Simulation summary

With PET-MAD-S 1.6+D3(BJ) (machine-learned potential), we obtain for ZnHg3Se2Te2 in No. 35 a modulus of rigidity (Hill average) of 15.89 GPa, an aggregate Young's modulus Y (VRH) of 42.83 GPa, an isotropic Poisson ratio (VRH) of 0.348, a longitudinal wave velocity of the polycrystalline aggregate of 3.023 km/s, a transverse acoustic velocity vT in polycrystalline form of 1.459 km/s and an elastic-constant Debye temperature TD of 157.1 K.
Calculations on Ca3STe2 in P-3m1 with SevenNet-0 (machine-learned potential) yield a modulus of rigidity (Hill average) of 21.20 GPa, an aggregate Young's modulus Y (VRH) of 54.44 GPa, a C11 of 66.20 GPa, a C12 of 28.08 GPa, a C13 of 29.34 GPa and a C33 of 71.86 GPa.
Calculations on RbSnBi in P63mc with N12 yield a modulus of rigidity (Hill average) of 10.61 GPa, an aggregate Young's modulus Y (VRH) of 26.64 GPa, a C11 of 35.32 GPa, a C12 of 13.84 GPa, a C13 of 10.48 GPa and a C33 of 26.01 GPa.
With r²SCAN, we obtain for MnGeO3 in No. 155 (remark: not the ground state) a modulus of rigidity (Hill average) of 74.64 GPa, an aggregate Young's modulus Y (VRH) of 198.9 GPa, a C11 of 313.2 GPa, a C12 of 179.1 GPa, a C13 of 120.1 GPa and a C33 of 320.8 GPa.
Calculations on Ni4SiGe in No. 31 with SevenNet-0 (machine-learned potential) yield a modulus of rigidity (Hill average) of 34.64 GPa, an aggregate Young's modulus Y (VRH) of 96.76 GPa, an isotropic Poisson ratio (VRH) of 0.397, a longitudinal wave velocity of the polycrystalline aggregate of 4.987 km/s, a transverse acoustic velocity vT in polycrystalline form of 2.063 km/s and an elastic-constant Debye temperature TD of 308.7 K.
With PBEsol, we obtain for CaP4 in No. 14 a modulus of rigidity (Hill average) of 22.18 GPa, an aggregate Young's modulus Y (VRH) of 58.14 GPa, an isotropic Poisson ratio (VRH) of 0.311, a longitudinal wave velocity of the polycrystalline aggregate of 5.789 km/s and a transverse acoustic velocity vT in polycrystalline form of 3.034 km/s.
With PET-MAD-S 1.6 (machine-learned potential), we obtain for TaNbIr10 in C2/m a modulus of rigidity (Hill average) of 185.9 GPa, an aggregate Young's modulus Y (VRH) of 452.7 GPa, an isotropic Poisson ratio (VRH) of 0.217, a longitudinal wave velocity of the polycrystalline aggregate of 4.993 km/s, a transverse acoustic velocity vT in polycrystalline form of 3.001 km/s and an elastic-constant Debye temperature TD of 403.2 K.
Calculations on CoAg2Cu in P4/mmm with EAM (force field) yield a modulus of rigidity (Hill average) of 43.16 GPa, an aggregate Young's modulus Y (VRH) of 117.0 GPa, a C11 of 206.3 GPa, a C12 of 81.14 GPa, a C13 of 120.3 GPa and a C33 of 158.3 GPa.
Calculations on Zr6CSn in No. 148 with SevenNet-0 (machine-learned potential) yield a modulus of rigidity (Hill average) of 16.25 GPa, an aggregate Young's modulus Y (VRH) of 45.93 GPa, a C11 of 115.5 GPa, a C12 of 78.65 GPa, a C13 of 73.04 GPa and a C33 of 114.4 GPa.
With SevenNet-0 (machine-learned potential), we obtain for Cs2TiCl2Br4 in No. 139 a modulus of rigidity (Hill average) of 2.73 GPa, an aggregate Young's modulus Y (VRH) of 7.44 GPa, a C11 of 12.77 GPa, a C12 of 5.92 GPa, a C13 of 8.06 GPa and a C33 of 12.30 GPa.
With PET-OMat-S (machine-learned potential), we obtain for NbIrCuAl5 in No. 156 a modulus of rigidity (Hill average) of 48.97 GPa, an aggregate Young's modulus Y (VRH) of 129.9 GPa, a C11 of 191.2 GPa, a C12 of 92.25 GPa, a C13 of 96.45 GPa and a C33 of 171.0 GPa.
Calculations on Nb6MnMg in No. 200 (same cell size and shape as Nb6MnAl) with PET-OMat-S (machine-learned potential) yield a modulus of rigidity (Hill average) of 36.22 GPa, an aggregate Young's modulus Y (VRH) of 101.4 GPa, a C11 of 308.2 GPa, a C12 of 98.74 GPa, a C44 of 14.36 GPa and an isotropic Poisson ratio (VRH) of 0.400.
Calculations on ZnLi2SiTe4 in No. 121 with PET-OMat-S (machine-learned potential) yield a modulus of rigidity (Hill average) of 14.87 GPa, an aggregate Young's modulus Y (VRH) of 38.26 GPa, a C11 of 45.27 GPa, a C12 of 25.38 GPa, a C13 of 21.66 GPa and a C33 of 42.11 GPa.
With SevenNet-0 (machine-learned potential), we obtain for TiWInC in P63mc a modulus of rigidity (Hill average) of 60.35 GPa, an aggregate Young's modulus Y (VRH) of 159.7 GPa, a C11 of 234.2 GPa, a C12 of 96.60 GPa, a C13 of 112.7 GPa and a C33 of 244.4 GPa.
Calculations on Mg2Y3 in No. 123 with PET-MAD-S 1.6 (machine-learned potential) yield a modulus of rigidity (Hill average) of 23.07 GPa, an aggregate Young's modulus Y (VRH) of 57.89 GPa, a C11 of 56.79 GPa, a C12 of 28.45 GPa, a C13 of 33.55 GPa and a C33 of 49.64 GPa.
With MACE-MPA-0 (machine-learned potential), we obtain for Mn2Pt3 in No. 139 (remark: not the ground state) a modulus of rigidity (Hill average) of 68.23 GPa, an aggregate Young's modulus Y (VRH) of 181.9 GPa, a C11 of 264.4 GPa, a C12 of 108.5 GPa, a C13 of 158.8 GPa and a C33 of 266.3 GPa.
Calculations on Zn3STe2 in No. 44 with Stillinger-Weber (force field) yield a modulus of rigidity (Hill average) of 31.99 GPa, an aggregate Young's modulus Y (VRH) of 85.17 GPa, an isotropic Poisson ratio (VRH) of 0.331, a longitudinal wave velocity of the polycrystalline aggregate of 4.907 km/s, a transverse acoustic velocity vT in polycrystalline form of 2.466 km/s and an elastic-constant Debye temperature TD of 280.0 K.
Calculations on YGaBr6 in No. 225 with r²SCAN yield a modulus of rigidity (Hill average) of 17.43 GPa, an aggregate Young's modulus Y (VRH) of 44.88 GPa, a C11 of 79.01 GPa, a C12 of 13.19 GPa and a C44 of 11.07 GPa.
With PET-MAD-S 1.6 (machine-learned potential), we obtain for SnCd4Se2Te3 in No. 160 a modulus of rigidity (Hill average) of 24.10 GPa, an aggregate Young's modulus Y (VRH) of 62.65 GPa, a C11 of 83.18 GPa, a C12 of 36.63 GPa, a C13 of 37.02 GPa and a C33 of 81.81 GPa.
With r²SCAN+rVV10, we obtain for TiPtS2Se2 in No. 164 a modulus of rigidity (Hill average) of 24.36 GPa, an aggregate Young's modulus Y (VRH) of 60.67 GPa, a C11 of 137.9 GPa, a C12 of 41.36 GPa, a C13 of 18.90 GPa and a C33 of 29.27 GPa.
With SevenNet-0 (machine-learned potential), we obtain for In2Al3N3P2 in No. 160 (remark: doubtful: it relaxed to a cell whose proportions differ from the given one's by over 8%) a modulus of rigidity (Hill average) of 21.29 GPa, an aggregate Young's modulus Y (VRH) of 58.71 GPa, a C11 of 100.5 GPa, a C12 of 45.37 GPa, a C13 of 90.80 GPa and a C33 of 183.0 GPa.
Calculations on Ca2Sc2O5 in No. 12 with MACE-MPA-0 (machine-learned potential) yield a modulus of rigidity (Hill average) of 65.52 GPa, an aggregate Young's modulus Y (VRH) of 168.0 GPa, an isotropic Poisson ratio (VRH) of 0.282, a longitudinal wave velocity of the polycrystalline aggregate of 7.880 km/s, a transverse acoustic velocity vT in polycrystalline form of 4.340 km/s and an elastic-constant Debye temperature TD of 608.4 K.
With vdW-DF2, we obtain for SnBrI in No. 62 a modulus of rigidity (Hill average) of 4.61 GPa, an aggregate Young's modulus Y (VRH) of 12.07 GPa and an isotropic Poisson ratio (VRH) of 0.307.
With EAM (force field), we obtain for Ag7Al in No. 2 a modulus of rigidity (Hill average) of 29.98 GPa, an aggregate Young's modulus Y (VRH) of 81.72 GPa, an isotropic Poisson ratio (VRH) of 0.363, a longitudinal wave velocity of the polycrystalline aggregate of 3.818 km/s, a transverse acoustic velocity vT in polycrystalline form of 1.770 km/s and an elastic-constant Debye temperature TD of 231.0 K.